First-principles data

With DFT-r2SCAN, we obtain for AuRhTa2 (Pmmm) a free-carrier plasma frequency of 5.98 eV, a Fermi-surface rms average of vF of 5.95 ×10⁵ m/s, a λ × ρ0 of 8.61 ×10⁻¹⁶ Ω m², a minimum plasma frequency of 5.71 eV, a Drude plasma energy (maximum over directions) of 6.12 eV and a ρλ along the most favorable axis of 7.72 ×10⁻¹⁶ Ω m².
With DFT-r2SCAN, we obtain for Ga4Pt4Rh5 (I4/m) a free-carrier plasma frequency of 2.99 eV, a Fermi-surface rms average of vF of 2.41 ×10⁵ m/s, a λ × ρ0 of 14.6 ×10⁻¹⁶ Ω m², a minimum plasma frequency of 2.80 eV, a Drude plasma energy (maximum over directions) of 3.34 eV and a ρλ along the most favorable axis of 12.0 ×10⁻¹⁶ Ω m².